Computed values

Q: What does DFT-HSE06 give for Sc2Fe3Cu (No. 194)?
A: The magnetic moment per atom is 1.02 Bohr magnetons per atom.

Q: What does DFT-PBEsol give for VPd5 (No. 65)?
A: The magnetic moment per atom is 0.09 Bohr magnetons per atom.

Task: estimate the v2-sregTM result for GdInO3 (Pnma).
Answer: magnetic moment per atom 1.40 Bohr magnetons per atom

Q: What does DFT-PBEsol give for the PdCo2Ge2 (100) surface (No. 127) (6.8 Å film)?
A: The magnetic moment per atom is 0.21 Bohr magnetons per atom.